Calculated properties

At the DFT-r2SCAN level, BaNb2O3(AsO4)2 in R-3c, #167 (temperature: 100) shows a c-axis lattice thermal conductivity at 100 K from the Boltzmann transport equation with r2SCAN of 2.01 W m⁻¹ K⁻¹.